DFT results

BiSbSnTe₄ (R3m, #160), isolated sheet, layer count 2
functional: rev-vdW-DF2
remark: doubtful
conduction band minimum below the vacuum level: 4.61 eV

cesium hexabromoselenate (Cs₂SeBr₆) (Fm3̄m, #225), (111) slab, thickness t = 6.2 Å
functional: HSE06@PBE
conduction band minimum below the vacuum level: 3.79 eV

Al₂InP₃(100) (Cmc2₁, #36), thickness t = 12.0 Å
functional: PBE
conduction band minimum below the vacuum level: 3.94 eV

ordered Sn₀.₂₅Ge₀.₇₅Te(010) (Cm, #8), thickness t = 10.6 Å
functional: HSE06
conduction band minimum below the vacuum level: 4.10 eV

ordered BiBr₀.₅I₂.₅ (Cm, #8), isolated sheet, layer count 4
functional: PBE+D3(BJ)
remark: doubtful
conduction band minimum below the vacuum level: 4.34 eV

alpha-zinc chloride(110), thickness t = 10.3 Å
functional: PBE
conduction band minimum below the vacuum level: 4.09 eV

ordered GeTe₀.₅Se₀.₅ (Pmc2₁, #26), isolated sheet, layer count 3
functional: vdW-DF-cx
remark: doubtful
conduction band minimum below the vacuum level: 3.71 eV

BiCl₂CuS(100) (Cmcm, #63), thickness t = 4.0 Å
functional: r2SCAN+D3(BJ)
conduction band minimum below the vacuum level: 4.37 eV

PtSe₄Sn, isolated sheet, biaxial strain ε_∥ = -2%
functional: HSE06
conduction band minimum below the vacuum level: 4.42 eV

SnSiO4 (I41/amd), (110) surface, 9.3 Å film
functional: PBE
conduction band minimum below the vacuum level: 6.12 eV

S₃Sb₂Sc₂Te₃ (Cm, #8), isolated sheet, 1-layer slab
functional: rev-vdW-DF2
remark: doubtful
conduction band minimum below the vacuum level: 4.51 eV

hafnium silicon selenide (HfSiSe) (P4/nmm, #129), (100) slab, thickness t = 7.1 Å
functional: HSE06
remark: doubtful: the step to a band edge, which was taken from another method's bands, may not hold here
conduction band minimum below the vacuum level: 4.56 eV

ordered Mg₀.₅Cd₀.₅S(112̄0) (P3m1, #156), thickness t = 4.1 Å
functional: HSE06
conduction band minimum below the vacuum level: 3.22 eV

fluorite-type strontium fluoride(311), thickness t = 8.8 Å
functional: r2SCAN+D3(BJ)-ATM
conduction band minimum below the vacuum level: 0.96 eV

ordered Sn₀.₅Ge₀.₅O₂(100) (Cmmm, #65), thickness t = 13.1 Å
functional: vdW-DF-cx
conduction band minimum below the vacuum level: 7.33 eV

BiSbSTe2, sheet
functional: r2SCAN
conduction band minimum below the vacuum level: 4.38 eV